DFT results

When Cs2Te3 in Cmc21 is calculated with HSE06, the formation energy is -0.86 eV/atom.
When the (110) facet of tetragonal BaCd7Hg16Mg8S32 in I-42m, #121 is calculated with r2SCAN, the surface energy is 0.37 J/m2.
When the (310) facet of tetragonal GaHf2In4 in P4/mbm, #127 is calculated with r2SCAN, the surface energy is 1.25 J/m2.
When CaZnBi2 in I4/mmm is calculated with r2SCAN+rVV10, the net magnetic moment is 0.00 μB/atom.